Simulation summary

chernovite (YAsO4), (100) facet by r2SCAN -> γ_surf 0.71 J m-2
copper silver phosphide (CuAgP4) in Pc by HSE06 -> computed energy gap 1.39 eV